Computed values

formula	space group	system	method	WF [eV]
L10 CoNi	P4/mmm	(110) surface, 8.6 Å film	DFT-PBEsol	4.89
Hf2Ga intermetallic	#140	(101) surface, 8.3 Å thick film	DFT-PBEsol	3.80